With scalar-relativistic PBE0, we obtain for a free pair of neutral sodium and scandium atoms (lowest state identified, atoms colliding head-on, vs. initial relative kinetic energy) (remark: not checked against measurements) a r_min at 1 eV of 2.172 angstrom, a r_min at 3 eV of 1.827 angstrom, a r_min at 10 eV of 1.475 angstrom, a r_min at 30 eV of 1.184 angstrom, a r_min at 100 eV of 0.860 angstrom and a r_min at 300 eV of 0.608 angstrom. Calculations on wurtzite GaN with Ca on 16.7% of the cation sites and Hf on 16.7% of the cation sites ((0001) film at -2% biaxial strain, one quasi-random Ga32Ca8Hf8N48 cell) with r²SCAN+rVV10 yield an effective coordination number (ECN) of Ga of 3.9, an average bond length of Ga of 1.949 angstrom, an effective coordination number (ECN) of Ca of 4.0, an average bond length of Ca of 2.269 angstrom, an effective coordination number (ECN) of Hf of 4.0 and an average bond length of Hf of 2.037 angstrom.